Computed values

crystal & space group & functional & result \\
\hline
Fe$_{4}$ThP$_{12}$ & Im$\bar{3}$ & r2SCAN & formation energy per atom -0.60 eV/atom \\
Tl2TeI2Cl4 & I4/m & G0W0@r²SCAN & lowest direct QP gap from one-shot GW starting from r2SCAN 3.49 eV; direct QP gap minus fundamental QP gap (G_0W_0 from r2SCAN) 0.38 eV \\
Rb2CrCl6 & Fm-3m & r²SCAN+U+rVV10 & V/N 25.8 Å^3/atom \\
Be$_{15}$Ir$_{6}$Ni$_{8}$ & Fm$\bar{3}$m & the learned potential PET-OMATPES, at its own relaxed structure and not DFT's & mean atomic volume of the MLFF-optimized structure 9.51 Å^3/atom; MLIP formation energy (MLIP-relaxed structures) -0.402 eV/atom; MLIP energy above competing phases (MLIP-relaxed structures) 178 meV per atom \\